Calculated properties

* Cs4Sn3PbSb4 (P3m1), -1.6% biaxial strain in the (10-10) plane: DFT-PBEsol theoretical VBM–CBM gap 0.36 eV
* cubic Hf2GaAl (Fm-3m): DFT-HSE06 theoretical VBM–CBM gap 0.00 eV
* tetragonal KBiTi2O6 (P4mm): DFT-HSE06 (remark: doubtful: it relaxed to a cell whose proportions differ from the given one's by over 8%) theoretical VBM–CBM gap 3.96 eV; vs measured: K0.5Bi0.5TiO3 (alloy, P4mm): optical gap 3.01 eV (ceramic, direct, UV-visible)
* triclinic BeCu2GeTeSe3 (P1): GW (G₀W₀@r2SCAN) theoretical VBM–CBM gap 0.84 eV
* tetragonal Ti2Pt2NiCuAl2 (P-4m2): LAK theoretical VBM–CBM gap 0.00 eV
* Al3GaP2As2 (Amm2), +1.6% uniaxial strain along [100], other dimensions held: HISS theoretical VBM–CBM gap 2.21 eV
* tetragonal AgMgSn (I4mm): DFT-HSE06 (remark: doubtful: it relaxed to a cell whose proportions differ from the given one's by over 8%) theoretical VBM–CBM gap 0.00 eV
* trigonal Zr3VIn2C2 (P3m1): DFT-PBEsol theoretical VBM–CBM gap 0.00 eV
* Cu3S2 (R32): vdW-DF3-opt2 theoretical VBM–CBM gap 0.00 eV
* tetragonal CaPbO2S (P4mm), on the lattice of CaSnO2S: DFT-HSE06 theoretical VBM–CBM gap 1.06 eV
* HfAl2Si (Cmcm): DFT-HSE06 theoretical VBM–CBM gap 0.00 eV
* orthorhombic TiSi3C4 (Pmm2): GFN1-xTB (tight binding) theoretical VBM–CBM gap 0.98 eV
* rhombohedral FrLuSe2 (R-3m), -0.8% biaxial strain in the (10-10) plane: DFT-HSE06 theoretical VBM–CBM gap 2.60 eV
* Co8Sn (I4/mmm): PBEsol+DMFT theoretical VBM–CBM gap 0.00 eV
* Hg3CdS4 (P-43m), on the lattice of Hg3ZnS4: DFT-PBEsol theoretical VBM–CBM gap 0.00 eV
* cubic ZrFeRhGa (F-43m), +1.5% biaxial strain in the (001) plane, other dimensions held: DFT-r2SCAN theoretical VBM–CBM gap 0.00 eV
* tetragonal Sr2Mn3As2O2 (I-4m2): PBEsol+DMFT theoretical VBM–CBM gap 0.00 eV
* trigonal Hf2TiSSe5 (P3m1): OFR2 (remark: doubtful: the gap is so narrow that the bands may be crossed or inverted) theoretical VBM–CBM gap 0.12 eV
* rhombohedral In2Ga5P3As4 (R3m): DFT-PBEsol theoretical VBM–CBM gap 0.17 eV
* tetragonal Sr4GeTe5 (I4/mmm): SCAN+rVV10 theoretical VBM–CBM gap 1.24 eV
* orthorhombic BaSrO4 (Pmmn), 2 + 2 superlattice: DFT-HSE06 theoretical VBM–CBM gap 3.96 eV
* 8H-silicon carbide (P6_3mc), at 2.5 GPa: DFT-HSE06 theoretical VBM–CBM gap 2.68 eV; vs measured: SiC (8H, P63mc) at ambient pressure: band gap 2.86 eV (indirect, exciton gap)
* monoclinic YCuSnS3 (P2_1/m): optB88-vdW theoretical VBM–CBM gap 1.28 eV
* orthorhombic MgZn6O7 (Imm2): DFT-PBEsol theoretical VBM–CBM gap 0.86 eV
* cubic ZnScIrPt (F-43m): SCAN+rVV10 theoretical VBM–CBM gap 0.00 eV
* monoclinic In3BN2As2 (Cm): DFT-HSE06 theoretical VBM–CBM gap 0.00 eV
* Cs2SrCdBi2 (P-4m2): HSE12 theoretical VBM–CBM gap 0.81 eV
* rhombohedral BaPH (R3m): r2SCAN0 theoretical VBM–CBM gap 2.33 eV
* Fe2CoNiPd4P4 (I-42m), +2.25% shear strain between [100] and [001]: mTASK theoretical VBM–CBM gap 0.00 eV
* AcCuOTe (P4/nmm), +2% biaxial strain in the (001) plane: PBEsol+U+SOC theoretical VBM–CBM gap 1.13 eV
* rhombohedral Pt3S5O (R3): HSE06+D3(BJ) theoretical VBM–CBM gap 1.54 eV
* BaCF (C2/m), -1.2% biaxial strain in the (001) plane: DD-RSH-CAM theoretical VBM–CBM gap 6.68 eV